{"formula": "Rb2Li2ZrTe4", "sg": "C222", "xc": "r2SCAN+rVV10", "b-axis hole effective mass [mₑ]": 0.54, "hole effective mass along [001] [mₑ]": 0.79, "hole mass along the a-axis [mₑ]": 0.88}
{"formula": "NaPmCr2O8", "sg": "I-4m2", "xc": "r2SCAN", "hole effective mass m_h* in the (001) plane [mₑ]": 4.2, "hole effective mass along [001] [mₑ]": 10}
{"formula": "Bi2FeCrO6", "sg": "R3", "xc": "r2SCAN+U", "hole effective mass m_h* in the (001) plane [mₑ]": 1.9, "hole effective mass along [001] [mₑ]": 2.7}
{"formula": "YIrF7", "sg": "P21/c", "xc": "r2SCAN", "b-axis hole effective mass [mₑ]": 19}
{"formula": "CaMoF6", "sg": "C2/m", "xc": "r2SCAN+U", "effective mass of holes normal to the (100) plane [mₑ]": 40}
{"formula": "BiSbO3", "sg": "Pnnm", "xc": "r2SCAN+rVV10", "hole effective mass along [001] [mₑ]": 0.55, "hole mass along the a-axis [mₑ]": 4.3, "b-axis hole effective mass [mₑ]": 27}
{"formula": "C12H18Cl3NO2Si2Ti", "sg": "P-1", "xc": "r2SCAN+rVV10", "hole effective mass at 4° from the c axis [mₑ]": 13, "m_h* at 10° from [110] [mₑ]": 31}
{"formula": "SrCaZnAs2", "sg": "Cmc21", "xc": "r2SCAN+rVV10", "hole effective mass along [001] [mₑ]": 0.37, "hole mass along the a-axis [mₑ]": 0.46, "b-axis hole effective mass [mₑ]": 0.96}
{"formula": "IF3", "sg": "Pnma", "xc": "r2SCAN+rVV10", "hole effective mass along [001] [mₑ]": 1.5, "hole mass along the a-axis [mₑ]": 1.7, "b-axis hole effective mass [mₑ]": 7.7}
{"formula": "C6H4N2S4", "sg": "P21/c", "xc": "r2SCAN+rVV10", "effective mass of holes at 3° to the bc-plane normal [mₑ]": 1.6, "b-axis hole effective mass [mₑ]": 14, "hole effective mass at 3° from the c axis [mₑ]": 15}
{"formula": "Sr2ScAlO5", "sg": "Ima2", "xc": "r2SCAN", "hole effective mass along [001] [mₑ]": 0.49, "b-axis hole effective mass [mₑ]": 1.0}
{"formula": "WMo2Te4Se2", "sg": "P3m1", "xc": "r2SCAN+rVV10", "hole effective mass m_h* in the (001) plane [mₑ]": 0.56}
{"formula": "beta-K2Hg3Ge2S8", "xc": "r2SCAN+rVV10", "m_h* at 18° from [10−1] [mₑ]": 0.62, "b-axis hole effective mass [mₑ]": 0.97, "m_h* at 18° from [101] [mₑ]": 1.2}
{"formula": "RuOF2", "sg": "Pca21", "xc": "r2SCAN+rVV10", "hole mass along the a-axis [mₑ]": 5.5, "hole effective mass along [001] [mₑ]": 7.7, "b-axis hole effective mass [mₑ]": 37}
{"formula": "Al2TeO6", "sg": "P321", "xc": "r2SCAN", "hole effective mass m_h* in the (001) plane [mₑ]": 9.5, "hole effective mass along [001] [mₑ]": 2.9}
{"formula": "CoVS3", "sg": "P21/m", "xc": "r2SCAN+rVV10", "b-axis hole effective mass [mₑ]": 0.64, "hole effective mass at 11° from the c axis [mₑ]": 1.8, "effective mass of holes at 11° to the bc-plane normal [mₑ]": 4.7}
{"formula": "Li5MoO5", "sg": "C2/m", "xc": "r2SCAN+U", "b-axis hole effective mass [mₑ]": 3.9, "m_h* at 12° from [10−1] [mₑ]": 34}
{"formula": "Gd5V2O12", "sg": "C2", "xc": "r2SCAN+U", "hole effective mass along [001] [mₑ]": 2.0, "b-axis hole effective mass [mₑ]": 2.5}
{"formula": "Zn2AsAt", "sg": "I-42d", "xc": "r2SCAN+rVV10", "hole effective mass m_h* in the (001) plane [mₑ]": 0.48, "hole effective mass along [001] [mₑ]": 0.64}
{"formula": "La2Nb3O8S2", "sg": "Pnnm", "xc": "r2SCAN", "hole effective mass along [001] [mₑ]": 3.9}
{"formula": "C11H11N3O2S", "sg": "P-1", "xc": "r2SCAN+rVV10", "m_h* at 12° from [101] [mₑ]": 1.1, "m_h* at 27° from [110] [mₑ]": 12, "m_h* at 19° from [1−10] [mₑ]": 12}
{"formula": "K2Ni(CO3)2", "sg": "R-3m", "xc": "r2SCAN+U", "hole effective mass m_h* in the (001) plane [mₑ]": 1.4, "hole effective mass along [001] [mₑ]": 27}
{"formula": "FeZr(PO4)3", "sg": "Pna21", "xc": "r2SCAN+U", "hole mass along the a-axis [mₑ]": 18}
{"formula": "NaCaBe2(BO3)2F", "sg": "Cc", "xc": "r2SCAN", "hole mass along the a-axis [mₑ]": 2.6, "b-axis hole effective mass [mₑ]": 2.6}
{"formula": "SrLaMnTaO6", "sg": "Pc", "xc": "r2SCAN+U", "m_h* at 9° from [10−1] [mₑ]": 8.6, "m_h* at 26° from [101] [mₑ]": 12, "b-axis hole effective mass [mₑ]": 20}
{"formula": "Li3MnAsO6", "sg": "C2", "xc": "r2SCAN+U", "hole effective mass at 12° from the normal to the ab plane [mₑ]": 6.2, "b-axis hole effective mass [mₑ]": 8.8, "valence-band hole effective mass at an angle of 12° to a [mₑ]": 22}
{"formula": "Bi6MnTe10", "sg": "R-3m", "xc": "r2SCAN+rVV10", "hole effective mass m_h* in the (001) plane [mₑ]": 0.42, "hole effective mass along [001] [mₑ]": 1.2}
{"formula": "K2HgTiO4", "sg": "C2", "xc": "r2SCAN", "valence-band hole effective mass at an angle of 11° to a [mₑ]": 1.0, "b-axis hole effective mass [mₑ]": 2.5, "hole effective mass at 11° from the normal to the ab plane [mₑ]": 7.7}
{"formula": "AcAsO3", "sg": "P21/m", "xc": "r2SCAN", "m_h* at 15° from [10−1] [mₑ]": 0.75, "m_h* at 5° from [101] [mₑ]": 1.3, "b-axis hole effective mass [mₑ]": 7.4}
{"formula": "Li2B2O4(OH)4", "sg": "P21/c", "xc": "r2SCAN+rVV10", "hole effective mass along [001] [mₑ]": 3.1, "b-axis hole effective mass [mₑ]": 3.6}
{"formula": "Li2SrP2O7", "sg": "R32", "xc": "r2SCAN", "hole effective mass m_h* in the (001) plane [mₑ]": 16, "hole effective mass along [001] [mₑ]": 1.9}
{"formula": "BaSrHgAs2", "sg": "Cmc21", "xc": "r2SCAN+rVV10", "hole mass along the a-axis [mₑ]": 0.15, "b-axis hole effective mass [mₑ]": 0.51, "hole effective mass along [001] [mₑ]": 1.1}